When a neutral Ge vacancy in LaGeI (P-3m1) (24-atom cell, from the pure elements) is calculated with LDA (remark: doubtful: it includes the strain energy of another functional's geometry), the defect formation energy is 0.80 eV.
We ran r²SCAN on the neutral V_Ga defect (site 2 of 2) in tetragonal ordered In0.4Ga0.6Sb (I-4m2) (relative to the pure elements, supercell of 30 atoms) and found that its defect formation energy is 2.69 eV.
When a neutral Cd vacancy in CsAuCdSe2 (C2/m) (30-atom cell, from the pure elements) is calculated with MACE-MPA-0 (machine-learned potential), the defect formation energy is 1.68 eV.
We ran WC on the neutral Ga_In defect in tetragonal ordered In0.4Ga0.6As0.6Sb0.4 (I-4m2) (relative to the pure elements, supercell of 30 atoms) (remark: doubtful: it includes the strain energy of another functional's geometry) and found that its defect formation energy is -0.20 eV.
We ran WC on the neutral H_i defect in tetragonal ScAl5N6 (P-4m2) (relative to the pure elements, supercell of 48 atoms) (remark: doubtful: it includes the strain energy of another functional's geometry) and found that its defect formation energy is 1.52 eV.
We ran HSE on a neutral Pt vacancy (5-fold site) in Sr2RuPt3Ge4 (P-4m2) (30-atom cell, from the pure elements) (remark: doubtful: it includes the strain energy of another functional's geometry) and found that its defect formation energy is 2.18 eV.
When a neutral Te-on-Se antisite (site 2 of 2) in Ge6S3Se2Te (Cm) (36-atom cell, from the pure elements) is calculated with LDA (remark: doubtful: it includes the strain energy of another functional's geometry), the defect formation energy is 0.45 eV.
We ran HSE06+D3(BJ) on the neutral Al_i defect in trigonal aluminium selenide (P3m1) (supercell of 45 atoms, under selenium-rich conditions) (remark: doubtful: it includes the strain energy of another functional's geometry) and found that its defect formation energy is 4.33 eV.
When a neutral Nb-on-Al antisite (site 1 of 3) in Nb2MoAl3N6 (P3m1) (48-atom cell, from the pure elements) is calculated with r²SCAN, the defect formation energy is 0.60 eV.
When a neutral Se interstitial in Hf3ZrSe6Te2 (P2/m) (24-atom cell, from the pure elements) is calculated with PET-OMat-S (machine-learned potential) (remark: doubtful: it includes the strain energy of another functional's geometry), the defect formation energy is 1.69 eV.
We ran GGA-PBEsol on the neutral V_Al defect (next to 2 Cu and 6 Ru) in orthorhombic NbRu4CuAl4 (Amm2) (relative to the pure elements, supercell of 40 atoms) and found that its defect formation energy is 3.29 eV.
When the neutral Pd_Si defect (6-fold site) in rhombohedral Pd2AuSi4 (R-3m) (relative to the pure elements, supercell of 28 atoms) is calculated with r²SCAN, the defect formation energy is -0.26 eV.
We ran PET-OMat-S (machine-learned potential) on the neutral La_Cu defect (4-fold site) in tetragonal La2PdCu3Al4 (P-4m2) (relative to the pure elements, supercell of 40 atoms) and found that its defect formation energy is 1.20 eV.
When the neutral V_Se defect (site 3 of 3) in trigonal ordered ZnS0.25Se0.75 (P3m1) (relative to the pure elements, supercell of 32 atoms) is calculated with r²SCAN, the defect formation energy is 3.92 eV.
We ran HSE on the neutral V_Cu defect in tetragonal TlCuMnSe2 (I-4m2) (relative to the pure elements, supercell of 25 atoms) (remark: not the ground state; doubtful: it includes the strain energy of another functional's geometry) and found that its defect formation energy is 0.79 eV.
We ran vdW-DF2 on the neutral V_Mg defect in monoclinic CsLiMgS2 (C2/m) (relative to the pure elements, supercell of 30 atoms) (remark: doubtful: it includes the strain energy of another functional's geometry) and found that its defect formation energy is 5.36 eV.